Pd3AuSb (space group C2/c) by r²SCAN => interband ε2 (0.5 eV) 67, interband ε2 (0.75 eV) 46, interband ε2 (1 eV) 32, interband ε2 (1.25 eV) 23, interband ε2 (1.5 eV) 19, interband ε2 (2 eV) 16
Ni9Zn2Sb (space group P4/mmm) by r²SCAN => plasma frequency 2.75 eV, rms Fermi velocity 2.42 ×10⁵ m/s, resistivity times mean free path 18.0 ×10⁻¹⁶ Ω m², lowest plasma frequency 1.98 eV, highest plasma frequency 3.06 eV, resistivity times mean free path along best axis 14.6 ×10⁻¹⁶ Ω m²